According to r2SCAN, an O vacancy near the interface of amorphous Al2O3 on amorphous InGaZn4O7 (6.4 Å into the amorphous InGaZn4O7 from interface 1, total charge +2, reaction: H in the O vacancy + H on a nearby anion → the vacancy + H2) (remark: one path at one site in one model; a doubtful saddle; no saddle lies above both ends; not checked against measurements) has an activation barrier in the forward direction of 1.11 eV.
At the HISS level, interstitial H near the interface of HfO2 on Si(001) (0.9 Å into the Si from interface 1, the upper (001) face of Si against HfO2, bonded to 1 O at charge +1, bonded to 1 Si at charge -1) (remark: one site in one model; its depth differs with its charge; the same calculation in HSE06 missed its lab check) shows a +1/-1 CTL with respect to the VBM of Si of 0.91 eV.